First-principles data

Formula & Symmetry & Case & Method & Remark & Result \\
\hline
monoclinic KLiZnTe$_2$ (potassium lithium zinc telluride) & C2/m & (110) slab, film thickness 8.3 Å & DFT (PBEsol) & - & surface energy 0.4 J/m2 \\
CsTl2NbTe4 & I-42m & (001) surface, 18.0 Å film & r2SCAN meta-GGA & - & calculated band gap 1.9 eV \\
tetragonal MgRu$_2$Ge$_2$ (magnesium ruthenium germanide) & I4/mmm & (100) slab, film thickness 8.4 Å & r2SCAN meta-GGA & - & surface energy 1.8 J/m2 \\
orthorhombic intermetallic Sr$_2$AgZn & Amm2 & (010) slab, film thickness 6.8 Å & r2SCAN meta-GGA & - & work function 3.0 eV \\
Y2Pt8P & Cm & neutral Pt vacancy (site 4 of 5), 33-atom cell & r²SCAN+SOC & - & density of states within about 0.4 eV of the Fermi level 0.461 states/eV per atom \\
orthorhombic Au$_4$SnGeSb$_2$ & Imma & - & HSE06 hybrid DFT & - & calculated band gap 0.0 eV \\
intermetallic CaPdBi & - & (100) thin film, film thickness ~11 Å, plane indexed on the ordered lattice, Zn replacing the outermost Bi atoms & HSE12 & - & work function 3.2 eV \\
KCu2TaSe4 & Pm & neutral Cu-on-Ta antisite, 32-atom cell & r2SCAN meta-GGA & - & mean outward shift of the defect site's first shell of neighbours -0.064 Å; largest shift of a host atom 0.396 Å \\
TiRu & - & (110) film, about 9 Å thick, with Ta for the outermost Ti & WC & - & density of states within about 0.2 eV of the Fermi level 0.576 states/eV per atom \\
Cd3O2Cl2 & P21/c & (001) surface, 8.9 Å film & r²SCAN+D4 & doubtful: it includes the strain energy of another functional's geometry & surface energy 0.7 J/m2 \\
monoclinic Rb$_2$ZnAsH & P2$_1$/m & - & DFT-LDA & - & electron effective mass 0.33 m_e \\
tetragonal YMnPdSi$_2$ (yttrium manganese palladium silicide) & I$\bar{4}$m2 & - & HSE06 hybrid DFT & - & density of states within about 0.2 eV of the Fermi level 0.356 states/eV per atom \\
Fe3Ni & R-3m & (0001) surface, 5.7 Å film & HISS & - & calculated band gap 0.0 eV \\
monoclinic InAl$_2$P$_2$Sb & Cm & Se-on-P substitution (next to 2 Al and 2 In), doped with 12.5% selenium & HSE06 hybrid DFT & - & calculated widest gap near the Fermi level 1.394 eV; calculated gap between filled and empty levels 0.000 eV \\
tetragonal intermetallic Y$_2$AgGa$_9$ & P4/mmm & neutral Y vacancy, 24-atom supercell & r2SCAN meta-GGA & - & density of states within about 0.4 eV of the Fermi level 0.345 states/eV per atom \\
tetragonal intermetallic Hf$_4$CuZn & P4/mcc & - & DFT (PBEsol) & - & bulk modulus 124 GPa \\
monoclinic ordered CdSe$_{0.625}$Te$_{0.375}$ & Pm & - & DFT (PBEsol) & - & calculated widest gap near the Fermi level 0.252 eV; calculated gap between filled and empty levels 0.252 eV \\
LaY3Sc4O12 & Pm & - & MS0 & - & calculated widest gap near the Fermi level 5.033 eV; calculated gap between filled and empty levels 5.033 eV \\
trigonal intermetallic Ti$_3$Pd$_4$In$_2$ & P$\bar{3}$m1 & (10$\bar{1}$0) slab, film thickness 3.8 Å & DFT (PBEsol) & - & density of states within about 0.2 eV of the Fermi level 1.061 states/eV per atom; spin polarisation near the Fermi level 3.32 %; largest spin moment on one atom 0.749 μB \\
L21 NbNi$_2$Sn & - & (110) slab, film thickness 6.5 Å & DFT-LDA & - & density of states within about 0.2 eV of the Fermi level 0.974 states/eV per atom \\
hexagonal Ta$_2$WN$_3$ (tantalum tungsten nitride) & P$\bar{6}$m2 & (11$\bar{2}$0) slab, film thickness 7.3 Å & r2SCAN meta-GGA & - & mean distance to the nearest neighbour 2.121 Å; distance between the film's outermost nuclei 5.691 Å; shortest distance between two atoms 2.032 Å \\
tetragonal intermetallic FeGa$_5$ & I4/mcm & Si-on-Ga substitution (2-fold site), substituted fraction x = 1/20 & DFT (PBEsol) & - & lattice constant a 6.282 Å; lattice constant c 9.299 Å; mean distance from the doped site to its 2 nearest neighbours 2.228 Å; change in volume per atom -0.912 % \\
tetragonal Hf$_2$VAuC (hafnium vanadium gold carbide) & P4/mmm & - & r2SCAN meta-GGA & - & lattice constant a 4.459 Å; lattice constant c 4.007 Å \\
rhombohedral intermetallic Mg$_3$VRh$_4$ & R$\bar{3}$m & Cu-on-Rh substitution (next to 7 Mg, 6 Rh and 1 V), substituted fraction x = 1/16 & DFT (PBEsol) & - & density of states within about 0.4 eV of the Fermi level 0.480 states/eV per atom \\
cubic intermetallic Y$_2$CuGa & Fm$\bar{3}$m & (110) slab, film thickness 4.9 Å & r²SCAN+SOC & doubtful & work function 3.5 eV \\
triclinic AgAuIn$_2$Te$_8$ (silver gold indium telluride) & P$\bar{1}$ & - & HSE06 hybrid DFT & doubtful: the cell and its end members may not have kept one structure & energy of mixing from AuInTe4 and AgInTe4 in the C2/m structure -1.054 meV/atom \\
rhombohedral HgCdSeTe & R3m & neutral Te vacancy, pure-element reservoirs, 28-atom supercell & DFT (PBEsol) & - & formation energy 1.7 eV \\
cubic intermetallic TiNi$_2$Al & Fm$\bar{3}$m & Pb-on-Al substitution, substituted fraction x = 1/8 & DFT-LDA & - & density of states within about 0.4 eV of the Fermi level 0.753 states/eV per atom \\
monoclinic intermetallic RuIrCu$_3$Al$_5$ & Cm & - & MACE-MPA-0 (machine-learned potential) & - & formation energy -0.4 eV/atom \\
RbTl2F7 & Cmmm & (100) surface, 13.8 Å film & r2SCAN meta-GGA & - & surface energy 0.3 J/m2 \\
trigonal Nb$_{10}$Ge$_7$ (niobium germanide) & P$\bar{3}$1m & (10$\bar{1}$0) slab, film thickness 13.4 Å & HSE06 hybrid DFT & - & calculated band gap 0.0 eV \\
orthorhombic LiScTi$_2$O$_6$ (lithium scandium titanium oxide) & Pmc2$_1$ & - & HSE06 hybrid DFT & - & calculated widest gap near the Fermi level 4.899 eV; calculated gap between filled and empty levels 4.899 eV \\